Simulation summary

Crystal; Case; Functional; Remark; Specific resistance added to the clean boundary's [fΩ m²]; Specific resistance [fΩ m²]; Mean electron reflection probability [%]; Landauer conductance per area [×10¹⁵ S/m²]
NiAl (CsCl structure) Σ3 (111)[1-10] STGB containing Cl substituted for Al; 7.04 solutes per nm² of boundary; PBEsol + Landauer transport; "the same calculation in r2SCAN missed its lab check on pure metals' clean boundaries; the solute changed the boundary's structure; the solute may have parted the grains; may not be converged"; 4.55; 5.23; 85.0; 0.1626